V8CrW (C2/m, No. 12) / HSE06 (remark: doubtful: it relaxed to a cell whose proportions differ from the given one's by over 8%) / density of states within about 0.2 eV of the Fermi energy: 0.850 states/eV per atom